First-principles data

TASK predicts that H-decorated B_C near the interface of SiO2 on 4H-SiC(11-20) (Δz = 2.2 Å into 4H-SiC from interface 1) (remark: one site in one model; a metastable level in HSE06; the same calculation in HSE06 missed its lab check) has a transition level above valence band of 4H-SiC (+1/0) of 0.09 eV.